Computed values

According to r²SCAN, Cu4MnSe4 in I-42m has a total magnetic moment per atom of 0.35 Bohr magnetons per atom. According to r²SCAN, Ba3CrN3 in Cmcm has a partial DOS of Ba 5d states at EF per eV and Ba atom of 0.49, a partial DOS of Cr 3d states at EF per eV and Cr atom of 0.72 and a partial DOS of N 2p states at EF per eV and N atom of 0.090. According to r²SCAN, Ti8IrPd3 in P4/mmm has a hyperbolic spectral bandwidth Δ(ħω) of 0.00 eV and an average interband ε₂ between 800 and 2500 nm of 39. According to r2SCAN + spin-orbit coupling, C12H28N2O4Pd in P-1 has an energy separation of the spin-split valence bands of 0.00 meV, a coefficient α of the SOC-induced valence-band spin splitting of 0.00 eV Å, a conduction-band spin splitting Δc of 0.00 meV and a coefficient α of the linear-in-k spin splitting in the conduction band of 0.00 eV Å. According to r2SCAN+rVV10, C18H12MnN2O4 in P-1 has a maximum spin moment within an atomic sphere of 4.07 μ_B. At the r²SCAN level, ScTiGe4 in Amm2 shows an average interband ε₂ between 800 and 2500 nm of 39. According to r²SCAN, V2Pd9Sb in P4/mmm has an elastic stiffness constant C11 of 243 GPa, an elastic stiffness constant C12 of 138 GPa, an elastic stiffness constant C13 of 138 GPa, an elastic stiffness constant C33 of 236 GPa, an elastic stiffness constant C44 of 84.2 GPa and an elastic stiffness constant C66 of 92.0 GPa. At the r²SCAN level, PdPt6Ge in Fmmm shows an ε2^inter(3 eV) of 13 and an ε2^inter(5 eV) of 6.7. At the r²SCAN level, Mo3CoPtN in P2_13 shows an E_form of -0.33 eV atom⁻¹. At the r²SCAN level, Sr2PdCu in P2_1/m shows an atomic volume of 27.7 Å³ per atom. According to r²SCAN, SrPt2AlSi in I-4m2 has a hyperbolic spectral bandwidth Δ(ħω) of 0.00 eV and an average interband ε₂ between 800 and 2500 nm of 32. At the r2SCAN+rVV10 level, K2PuO2Cl4 in C2/m shows an effective density of states in the valence band at 300 K of 5.1e+19 cm^-3, an energy separation to the next valence band of the same spin of 0.45 eV and an absolute energy difference between the majority- and minority-spin VBMs of 0.53 eV. According to r²SCAN, LaPtGaAl2 in I4mm has an elastic stiffness constant C11 of 165 GPa, an elastic stiffness constant C12 of 48.1 GPa, an elastic stiffness constant C13 of 76.5 GPa, an elastic stiffness constant C33 of 166 GPa, an elastic stiffness constant C44 of 51.6 GPa and an elastic stiffness constant C66 of 52.8 GPa. According to r²SCAN, Mn3Pd4Al in I4/mmm has a total magnetic moment per atom of 0.57 Bohr magnetons per atom. According to r²SCAN, La3Pd4Ga2 in C2/m has a bulk modulus B0 of 82 GPa. At the r²SCAN level, Ca5Sn2P6 in Pbam shows a rate of change of the band gap with pressure of 21.6 meV/GPa, a calculated volume deformation potential of the band gap aV of -1.13 eV, a calculated derivative of the smallest direct gap with respect to ln V of 0.03 eV and a modulus of hydrostatic compression of 52.5 GPa.